Calculated properties

wurtzite-phase AlN (0001) layer between two grounded O-terminated IrO<sub>2</sub> (101) contacts, 8 cation planes thick, rutile IrO2 strained to fit the film, single domain, polarized from bottom to top, with one N moved from the film's outermost layer into the electrode at the top interface, one per 50 Å², neutral cell by r2SCAN+rVV10 (remark: not checked against measurements; an electrode reconstructed; the vacancy moved or changed its form; the defect is spread over several sites) → film-to-electrode N transfer energy ΔE -0.39 eV, ΔN<sub>e</sub> (Bader, defect to bottom electrode's own atoms) 0.03, Bader electron transfer ΔN (defect → top-electrode atoms) 1.46, Bader charge of the moved N -0.73 e, depth of the moved N past the electrode's first metal plane 0.83 Å